DFT results

Calculations on HfTe (P63mc) with MS-PBEl (remark: doubtful: the k-mesh, or the interpolation on it, may be too coarse) yield a D(E) averaged from about 0.2 eV below to about 0.2 eV above EF of 0.634 states/eV per atom and an average electron speed at the Fermi level of 1.815 10⁵ m/s.
With WC, we obtain for TlGaPAs (R3m) (on the lattice of InGaPAs) a D(E) averaged from about 0.2 eV below to about 0.2 eV above EF of 0.030 states/eV per atom.
Calculations on V2ZnN (P63/mmc) with r2SCAN yield a D(E) averaged from about 0.2 eV below to about 0.2 eV above EF of 0.658 states/eV per atom.
Calculations on scandium monosilicide (Pnma) (on the lattice of TiSi) with LDA (VWN) yield a D(E) averaged from about 0.2 eV below to about 0.2 eV above EF of 0.555 states/eV per atom.
With TM, we obtain for ZnNi2Si2 (I4/mmm) a D(E) averaged from about 0.2 eV below to about 0.2 eV above EF of 0.448 states/eV per atom.
With HSE06, we obtain for SrLaPt2As2 (P-3m1) a D(E) averaged from about 0.2 eV below to about 0.2 eV above EF of 0.193 states/eV per atom.
With HSE06, we obtain for Y3AgZn3Si2 (P-62m) a D(E) averaged from about 0.2 eV below to about 0.2 eV above EF of 0.198 states/eV per atom.
Calculations on Zr2AuZn (P4/mmm) with PBEsol yield a D(E) averaged from about 0.2 eV below to about 0.2 eV above EF of 0.973 states/eV per atom, an average electron speed at the Fermi level of 3.558 10⁵ m/s, a Hill shear modulus of 33.05 GPa, a Young's modulus (Voigt–Reuss–Hill average) of 91.06 GPa, an elastic modulus C11 of 133.8 GPa and an elastic modulus C12 of 108.7 GPa.
With r2SCAN, we obtain for CoCuAl (I4mm) (-3.6% uniaxial strain along [110], other dimensions held) a D(E) averaged from about 0.2 eV below to about 0.2 eV above EF of 0.431 states/eV per atom, an average electron speed at the Fermi level of 4.364 10⁵ m/s, an orientationally averaged unscreened plasma frequency of 4.685 eV, a direction-averaged resistivity scaling figure of merit (ρ0λ) of 11.22 10⁻¹⁶ Ω m², a strain energy of 16.57 meV per atom and an axial stress under uniaxial loading (tensile positive) of -13.25 GPa.
With PBEsol, we obtain for TiMo2 (P4/nmm) a D(E) averaged from about 0.2 eV below to about 0.2 eV above EF of 1.030 states/eV per atom, a Hill shear modulus of 87.82 GPa, a Young's modulus (Voigt–Reuss–Hill average) of 230.2 GPa, an elastic modulus C11 of 385.5 GPa, an elastic modulus C12 of 122.2 GPa and an elastic modulus C13 of 126.8 GPa.
Calculations on VTa2N3 (R32) with HSE12 yield a D(E) averaged from about 0.2 eV below to about 0.2 eV above EF of 0.021 states/eV per atom.
With vdW-DF, we obtain for zincblende cobalt mononitride (at 9 GPa) a D(E) averaged from about 0.2 eV below to about 0.2 eV above EF of 0.751 states/eV per atom and an average electron speed at the Fermi level of 4.862 10⁵ m/s.
With LDA, we obtain for germanium phosphide (I4mm) (on the lattice of SnP) a D(E) averaged from about 0.2 eV below to about 0.2 eV above EF of 0.304 states/eV per atom and an average electron speed at the Fermi level of 11.31 10⁵ m/s.
With SG4, we obtain for CaAu4Ag2 (I4/mmm) a D(E) averaged from about 0.2 eV below to about 0.2 eV above EF of 0.320 states/eV per atom.
Calculations on Ca3AuN (Pm-3m) (+1.2% uniaxial strain along [001]) with optB88-vdW yield a D(E) averaged from about 0.2 eV below to about 0.2 eV above EF of 0.515 states/eV per atom, a strain energy of 1.033 meV per atom and an axial stress under uniaxial loading (tensile positive) of 1.249 GPa.
With PBEsol, we obtain for WTi3N4 (P3m1) a D(E) averaged from about 0.2 eV below to about 0.2 eV above EF of 0.661 states/eV per atom, a Hill shear modulus of 33.26 GPa, a Young's modulus (Voigt–Reuss–Hill average) of 95.19 GPa, an elastic modulus C11 of 280.4 GPa, an elastic modulus C12 of 181.3 GPa and an elastic modulus C13 of 201.3 GPa.